Computed values

Within r²SCAN, Co1 Mo2 Ni1 Si2 [R3m] is found to have a lattice constant a of 3.872 Å and a lattice constant c of 19.53 Å.